Simulation summary

Langmuir–Hinshelwood step Al(CH₃)₃* + MoOF₄* → Al(CH₃)₃F* + MoOF₃* on Mo(110) | rev-vdW-DF2 (remark: this method puts whole depositions too far uphill) | reaction energy (each species adsorbed separately): -0.42 eV
Langmuir–Hinshelwood step N(CH₃)₂* + H₂O* → HN(CH₃)₂* + OH* on W(110) | r²SCAN+rVV10//rev-vdW-DF2 (remark: not checked against measurements) | reaction energy (each species adsorbed separately): -0.66 eV
hydroxylated monoclinic ZrO₂ (-111) surface with a bridging OH density of 4.5 nm⁻², reaction [C4H10O3P]H* + Hf(NMe2)4 → [C4H10O3P]Hf(NMe2)3* + HNMe2 (Hf(NMe2)4 = tetrakis(dimethylamido)hafnium) at a full inhibitor layer of butylphosphonic acid (bound by BuPO3H2 + OH* → PC4H10O3* + H2O; 4.5 per nm²), less one molecule per cell,, A = 1.33 nm² per cell | optB88-vdW//r²SCAN+rVV10 (remark: not checked against measurements; a chelated product may be lower; the reference layer relaxed to a lower form) | reaction energy (from the separated reactants to the adsorbed products): -2.16 eV | reaction energy (from the separated reactants to the separated products): -1.30 eV
the reaction star-C4* → CCC* + C* on Ru/Si-terminated CsCl-type RuSi(110), star-C4: three bare carbon atoms around a fourth | optB88-vdW//rev-vdW-DF2 (remark: not checked against measurements) | reaction energy (each species adsorbed separately): 0.04 eV